{"compound": "C₂H₆ adsorbed on the bare (110) facet of W", "system": "molecular adsorption, coverage 0.88 nm⁻²", "method": "rev-vdW-DF2", "remark": "the same calculation in r2SCAN+rVV10 missed its lab check", "adsorption energy (negative if bound) [eV]": -0.25}
{"compound": "CH₃ adsorbed on the Mo/N-terminated (001) surface of β-Mo₂N", "method": "optB88-vdW//rev-vdW-DF2", "remark": "the same calculation in rev-vdW-DF2 missed its lab check", "adsorption energy (negative if bound) [eV]": -2.22, "formation energy (against CH4(g) and H2(g)) [eV]": 0.19}
{"compound": "atomic Cl adsorbed on bare MgO(100)", "system": "coverage 0.71 per nm²", "method": "RPBE-D3//r2SCAN+rVV10", "remark": "not checked against measurements", "adsorption energy (negative if bound) [eV]": -1.41, "adsorption energy (against half a free Cl2 molecule) [eV]": -0.11}
{"compound": "NH2 adsorbed on Si(111), with one CH3 on each top Si atom", "system": "coverage 0.87 per nm², intact", "method": "HSE06-D3//r2SCAN+rVV10", "remark": "not checked against measurements; at best metastable, as a reacted form is lower in r2SCAN+rVV10; a bond of the surface opens", "adsorption energy (negative if bound) [eV]": -0.28}
{"compound": "N₂H₄ adsorbed on the clean anatase TiO₂(101) surface", "system": "molecular adsorption, coverage 0.86 nm⁻²", "method": "r2SCAN+rVV10", "adsorption energy (negative if bound) [eV]": -1.46}
{"compound": "SiO adsorbed on Al-terminated Al3Ta(110)", "method": "rev-vdW-DF2", "remark": "this method missed its lab check", "adsorption energy (negative if bound) [eV]": -2.20, "formation energy (against H2O(g), SiH4(g) and H2(g)) [eV]": -0.89}
{"compound": "aniline adsorbed on chlorinated monoclinic HfO2(-111), with 2.3 terminal Cl and 6.9 bridging Cl per nm²", "system": "molecular adsorption, coverage 0.76 nm⁻²", "method": "RPA+rSE@PBEsol//r2SCAN+rVV10", "remark": "not checked against measurements", "adsorption energy (negative if bound) [eV]": -0.72}
{"compound": "tBuOH adsorbed on bare Ir(111)", "system": "molecular adsorption, coverage 0.98 nm⁻²", "method": "vdW-DF2", "remark": "the same calculation in r2SCAN+rVV10 missed its lab check", "adsorption energy (negative if bound) [eV]": -0.59}